Simulation summary

## gas-phase dissociative electron attachment e⁻ + Pd(allyl)H → PdH⁻ + allyl
r2SCAN-D4//ωB97X-D3(BJ) results
remark: not checked against measurements
reaction threshold energy from thermochemistry at 0 K: 0.92 eV

## Pb2ZrTiO6 (R3m), Cu on Pb's site, on the 3a site with 9 O neighbours at a mean 2.77 Å
r2SCAN with HSE06 band edges results
remark: a charge may not be stable; less sure for a partly filled d or f shell; a lower state may be missing; the carriers may be the host's own; the host's gap is unsure; this method missed its lab check
(1−/3−) CTL above the VBM: 3.69 eV
(1−/3−) CTL below the CBM: 0.19 eV

## porous organosilicate glass (SiCOH) with two methyl groups to three Si (modelled as Si27C18O45H54), one H2 molecule, at one cell's lowest site, centred 2.78 Å from the nearest atom of the undisturbed glass, closest contact H to H 2.68 Å
PBE0-D3(BJ) on r2SCAN+rVV10 geometries results
remark: not checked against measurements; the glass is a bond-switching model
dissolution energy (referenced to the free gas, negative if favorable): -0.12 eV

## stack of monoclinic HfO2(010) between Mo(110) electrodes with 5.6 more O per nm², IF2
HSE06 results
remark: one small model of the interface; this method failed its lab check
n-type Schottky barrier height (metal Fermi level to oxide CBM): 1.60 eV

## reaction Ta(HN(CH3)2)(N(CH3)2)4N* → Ta(N(CH3)2)4N* + HN(CH3)2* on N-terminated ε-TaN(10-11)
harmonic transition-state theory on r2SCAN+rVV10//rev-vdW-DF2 results
remark: the same calculation in rev-vdW-DF2 missed its lab check on barriers
log10(k1/s⁻¹), forward step, T = 200 °C: 10.2
log10(k1/s⁻¹), forward step, T = 300 °C: 10.5
log10(k1/s⁻¹), forward step, T = 400 °C: 10.7
base-10 logarithm of the per-site reverse rate constant in s⁻¹ at 300 °C and unit coverages: -16.4

## amorphous In-Ga-Zn-O (In:Ga:Zn = 10:1:1), O atom (bonded to 3 In and 1 Ga; 2.87 Å from the defect) at an O vacancy holding one H (charge +1; as H on metal; the missing O was bonded to 2 In and 1 Ga; nearest metals Ga at 2.0 Å, In at 2.4 Å, In at 2.7 Å, In at 3.1 Å and In at 3.3 Å)
r²SCAN results
remark: such values missed their lab check; a learned potential made the glass
¹⁷O quadrupole coupling C_Q (eQV_zz/h): -2.35 MHz
η (EFG): 0.75

## amorphous SiO2 with 4.1 OH per nm², tetrakis(dimethylamido)hafnium adsorbed on a full inhibitor layer of 2,2,6,6-tetramethyl-3,5-heptanedione (enol) (bound by Hthd + OH* → C11H19O2* + H2O; 1.4 per nm²), 1.45 nm² cell
transition-state theory on rev-vdW-DF2//r2SCAN+rVV10 results
remark: not checked against measurements; one patch of a glass that a learned potential made; the reference layer relaxed to a lower form; the slab has a lower form; with estimated vibrations
activation energy of non-dissociative desorption at 250 °C (Arrhenius): 0.65 eV
150 °C rate constant for desorption as the intact molecule, as log10(k/s⁻¹): 11.3
250 °C rate constant for desorption as the intact molecule, as log10(k/s⁻¹): 12.8

## gas-phase ligand exchange Ru(C2H5)Cp(CO)2 + AlH3 → RuHCp(CO)2 + AlH2(C2H5)
r2SCAN-D4//ωB97X-D3(BJ) results
remark: not checked against measurements
activation enthalpy ΔH‡ at 298 K for the singlet pathway from isolated reactants: 88.0 kJ/mol

## intermediate of the gas-phase silylation Pt(CH3)2(cod) + Si2H6 → Pt(SiH3)(CH3)(cod) + SiH3CH3, singlet, whose only reacting bonds are the old Pt-C and the new Pt-Si; cod: 1,5-cyclooctadiene
ωB97X-D3(BJ) results
separation of the silicon and carbon atoms between which the reaction forms a bond: 2.86 Å
Mayer bond order (MBO) of the Si–C bond created during the reaction: 0.09

## a free-standing (001) film of 6 cation layers cut from polar orthorhombic (Pca21) ZrO2, polar axis c, with 2 × (O replaced by 2 F) on each face per 27 Å² cell, faces named by its polarization as cut
r2SCAN+rVV10 results
remark: not checked against measurements; the film left that phase as it relaxed, and what it became depends on the search; rough, as the bare film leaves this phase
ΔE per O → 2 F exchange vs. the bare slab (HF in, H2O out, negative if favorable): -2.754 eV

## AlH2F* on Al-terminated Al3Ta(110)
rev-vdW-DF2 results
remark: this method missed its lab check on binding energies
harmonic free energy of adsorption at 10 Pa and 200 °C: -0.73 eV
harmonic free energy of adsorption at 10 Pa and 300 °C: -0.47 eV
harmonic free energy of adsorption at 10 Pa and 400 °C: -0.21 eV

## RuOF adsorbed on Ru(0001) precovered with 5.9 I per nm², 1.02 nm² cell
rev-vdW-DF2 results
shortest adsorbate-surface Ru-Ru bond length: 2.30 Å
shortest O–Ru bond length between adsorbate and surface: 1.92 Å
d_Ru–F of the adsorbed species: 1.95 Å
d_Ru–O of the adsorbed species: 1.89 Å

## gas-phase reaction WF6 + Si(NH2)(OSiH3)3 → W(NHSi(OSiH3)3)F5 + HF, second reactant: a molecular model of an amino group on oxide; surface modeled: silicon oxynitride
transition-state theory with Eckart tunneling on ωB97M-V//ωB97X-D3(BJ) results
remark: not checked against measurements
log10 P_rxn (per collision, T = 100 °C, high-pressure limit): -19.3
log10 P_rxn (per collision, T = 200 °C, high-pressure limit): -16.7
log10 P_rxn (per collision, T = 300 °C, high-pressure limit): -15.0
log10 P_rxn (per collision, T = 400 °C, high-pressure limit): -13.8

## Cr-substituted polar orthorhombic ZrO2 with Cr on 12.5% of cation sites and 3.12% of the O sites vacant to compensate it, σ = 0, Zr28Cr4O62 SQS (one configuration), monodomain, direction 1 = longest axis, direction 3 = +P defined from the fluorite structure
r2SCAN+rVV10 results
remark: not checked against measurements
piezoelectric modulus e33: -1.12 C/m2
piezoelectric modulus e31: -0.89 C/m2
piezoelectric modulus e32: -1.40 C/m2
piezoelectric modulus e15: -0.08 C/m2
piezoelectric modulus e24: 0.64 C/m2

## *IrCl(CO)3 → *Ir(CO)3 + *Cl over Ir(111)
rev-vdW-DF2 results
remark: this method missed its lab check; it probably has a faster way to split
transition-state energy relative to the adsorbed reactant: 0.13 eV
apparent activation energy relative to the gas-phase reactant: -3.20 eV

## rutile SnO2 (P42/mnm), interstitial Cu atom, under the most favourable growth conditions for the dopant, Δμ_Cu = 0 eV relative to the elemental phase
r2SCAN with HSE06 band edges + a hydrogenic model with r2SCAN's band mass results
remark: a lower state may be missing; not checked against measurements
E_form at the VBM (q = 0): 2.62 eV

## Ta(NMe2)5 adsorbed on Si(100)-(2×1), with one NH2 and one H on each dimer, and every NH2 on the same side of the row, molecular adsorbate, areal density 0.85 nm⁻²
RPBE-D3//r2SCAN+rVV10 results
remark: not checked against measurements
adsorption energy, negative when adsorption is favourable: -0.66 eV

## the gas-phase reaction SiF3(NiPr2) → SiF3 + NiPr2
a collision-limit estimate on ωB97M-V//PBE0-D3(BJ) results
remark: not checked against measurements
log10(k∞,max/s⁻¹) at 200 °C: -29.3
log10(k∞,max/s⁻¹) at 300 °C: -20.7
log10(k∞,max/s⁻¹) at 400 °C: -14.7

## the gas-phase dissociative electron attachment e⁻ + Cu(acac)(PF3) → Cu(PF3) + acac⁻, acac: acetylacetonato
B2GP-PLYP-D3(BJ)//ωB97X-D3(BJ) results
remark: not checked against measurements
reaction threshold energy from thermochemistry at 0 K: 1.96 eV

## substrate-free TiO2 film (tetragonal rutile, P42/mnm) with (100) orientation and 6 layers of cations, in-plane lattice constants optimized, areas taken before relaxation, unpassivated
r2SCAN+rVV10 results
remark: not checked against measurements; the k-mesh can miss a band edge
χ (bulk CBM, two-surface average): 5.54 eV

## PdSi (Pnma), stoichiometric composition
RPBE + transition-state theory with r2SCAN vibrations results
remark: the same calculation in r2SCAN missed its lab check on diffusion in compounds; a lower path may exist
local Arrhenius slope −kB ∂ln D/∂(1/T) at 300 °C for net-transport, non-tracer D of whole formula units along a: 2.18 eV
log10[Df.u. (cm² s⁻¹)] for net mass transport, not tracer diffusion, at 100 °C, ∥ a: -31.1
log10[Df.u. (cm² s⁻¹)] for net mass transport, not tracer diffusion, at 300 °C, ∥ a: -20.8
log10[Df.u. (cm² s⁻¹)] for net mass transport, not tracer diffusion, at 400 °C, ∥ a: -17.9

## aqueous cleavage of the Si-H bond of SiH(SiH3)2-H (a cluster model of silicon) by water (helped by ethylenediamine), microsolvated by 3 extra waters, 1 mol/L etchant, associative route
ωB97M-V/C-PCM//B3LYP-D4 results
remark: this method missed its lab check; the change with temperature is unreliable
per-bond log10 TST rate (rate in s⁻¹) for 1 M etchant at T = 80 °C: -0.9

## t-phase (P42/nmc) HfO2 with Si dopants on 6.25% of cation sites filling adjacent cation planes in turn, planes normal to b in the polar phase, σ = 0, Hf30Si2O64 supercell
r2SCAN+rVV10 results
average Bader charge of Si: 3.31 e
average Bader charge of Hf: 2.74 e
average Bader charge of O: -1.39 e

## breakdown of Al(CH2CHCH2)(CH3)2 already adsorbed on Al/Co-terminated CoAl(110) into Al(CH3)2* and CH2CHCH2*
rev-vdW-DF2 results
remark: this method missed its lab check; only an estimate, as no saddle converged
apparent activation energy relative to the gas-phase reactant: -2.63 eV